DFT results

formula & space group & case & functional & remark & result \\
\hline
TaSi₂ & P6₂22 & randomly distributed Si_Ta substitutional defects, defect-to-lattice-site ratio 12.2:100, corresponding to 37% of the tantalum positions & PBEsol & the lattice partly rebuilt itself on relaxing & shortest distance from Ta to the nearest Ta 3.07 Å; shortest distance from Ta to the nearest Si 2.50 Å; shortest distance from Si to the nearest Si 2.27 Å \\
HfN & Fm3̄m & randomly distributed Ta_Hf substitutional defects, defect-to-lattice-site ratio 2.9:100, corresponding to 6% of the hafnium positions & PBEsol & - & shortest distance from Ta to the nearest Ta 3.05 Å; shortest distance from Ta to the nearest Hf 3.09 Å; shortest distance from Ta to the nearest N 2.21 Å; shortest distance from Hf to the nearest Hf 3.12 Å; shortest distance from Hf to the nearest N 2.21 Å; shortest distance from N to the nearest N 3.12 Å \\